lone lithium atom on a free-standing one-layer 1T-PtSe2 membrane with one missing Se atom in the top face by rev-vdW-DF2 on r2SCAN+rVV10 geometries (remark: not checked against measurements) => penetration barrier from above, relative to the landing site 1.18 eV, through-sheet diffusion barrier from below, starting at the landing site 0.99 eV
single V atom on free-standing ML 1T-SnS2 with a top-bottom S vacancy pair at the shortest possible separation by RPBE on r2SCAN+rVV10 geometries (remark: not checked against measurements; may not be converged; a trap on the path costs more to leave; assumes that the spin changes freely) => permeation barrier across the sheet, referenced to the landing site 1.31 eV
one Y atom on a free-standing trigonal-prismatic (1H) WS2 monolayer missing two adjacent S atoms from its upper face by RPBE on r2SCAN+rVV10 geometries (remark: not checked against measurements) => penetration barrier from above, relative to the landing site 6.00 eV, through-sheet diffusion barrier from below, starting at the landing site 3.67 eV
one Sb atom on a free-standing trigonal-prismatic (1H) MoS2 monolayer missing two adjacent S atoms from its upper face by r2SCAN+rVV10 (remark: not checked against measurements) => penetration barrier from above, relative to the landing site 6.34 eV, through-sheet diffusion barrier from below, starting at the landing site 3.72 eV